Simulation summary

When Ta2PdSe4S2 (C2/m, No. 12) is calculated with r²SCAN+rVV10, the Pd 4d electron count per atom (filled states) is 8.9, the DOS-weighted average of E − EF over occupied Pd 4d states is -3.41 eV, the Ta 5d electron count per atom (filled states) is 3.7, the Se 4p electron count per atom (filled states) is 4.3, the DOS-weighted average of E − EF over occupied Se 4p states is -3.21 eV and the S 3p electron count per atom (filled states) is 4.4.
When Ta3Mo2Ir (P4/mmm, No. 123) is calculated with r²SCAN, the shortest Ta–Mo bond length is 2.74 angstrom and the shortest Ta–Ir bond length is 2.79 angstrom.